DFT results

compound	space group	theory	electron band mass [m_e]
NaLiWS4	Cmcm	r2SCAN+rVV10	1.50
Sr4N2AtBr	R-3m	r2SCAN+rVV10	0.39
ZnHg2PbF8	P2/m	r2SCAN	1.60
Rb3TeO3F3	R3	r2SCAN	0.72
Sn2PoS6	P-31m	r2SCAN+rVV10	0.64
Ra4Te3Se	Cmmm	r2SCAN+rVV10	0.41
Sc2CaTe4	P2/m	r2SCAN+rVV10	0.46
NdPr4N5	I4	r2SCAN	0.11
NaTe3	P-3c1	r2SCAN+rVV10	0.20
C12H12GdNaO12	C222_1	r2SCAN+rVV10	3.50
GeO2 (germanium(IV) oxide)	Pbcn	r2SCAN	0.27
ZnCoAl4O8	F-43m	r2SCAN+U	2.20
K2PtCl6-type rubidium hexachlorotellurate(IV)	-	r2SCAN+rVV10	0.58
MnAl2Sb2P6O24	P2_1/c	r2SCAN+U	0.76
CaSrBaSeO6	F-43m	r2SCAN	0.57
AsTeS3	P21/c	r2SCAN+rVV10	0.38
MnPb2O4	P-42_1c	r2SCAN+U	3.90
Rh2SeSBr2	Cm	r2SCAN+rVV10	0.50
NiZnBaF7	P2_1/c	r2SCAN+U	12.00
CsCN3O6	P2_1/c	r2SCAN	17.00
HfSc2Rb2S6	C2/m	r2SCAN+rVV10	0.78
Rb2FrAt3	P-3m1	r2SCAN+rVV10	0.29
CuRb2I2Cl2	Cmce	r2SCAN+rVV10	7.70
GaVBr4	C2/m	r2SCAN+U+rVV10	1.80